crystal & method & calculated band gap [eV] \\
\hline
D019 Fe3Ga & WC & 0.00 \\